| formula | symmetry | functional | remark | calculated excitonic binding energy entering the optical bandgap [eV] |
|---|---|---|---|---|
| orthorhombic strontium stannate | Pnma | the Wannier-Mott model (on r²SCAN's masses and permittivity) | by the Wannier-Mott model | 0.25 |
| LiGaS2 | Pna21 | the Wannier-Mott model (on r²SCAN's masses and permittivity) | by the Wannier-Mott model | 0.16 |
| Ca2PN3 | Cmce | the Wannier-Mott model (on r²SCAN's masses and permittivity) | by the Wannier-Mott model | 0.20 |
| anti-K2NiF4-type OP₂Sr₄ | - | the Wannier-Mott model (on r²SCAN's masses and permittivity) | - | 0.06 |
| BaO₆SnSrZr | F4̄3m | G0W0 with the Bethe-Salpeter equation (from r²SCAN) | only a ceiling | 0.64 |
| AlLi₃P₂ | Ibam | the Wannier-Mott model (on r²SCAN's masses and permittivity) | - | 0.09 |
| tetragonal rutile stannic oxide | - | the Wannier-Mott model (on r²SCAN's masses and permittivity) | by the Wannier-Mott model | 0.15 |
| MgS₂Zn | Pmc2₁ | the Wannier-Mott model (on r²SCAN's masses and permittivity) | - | 0.12 |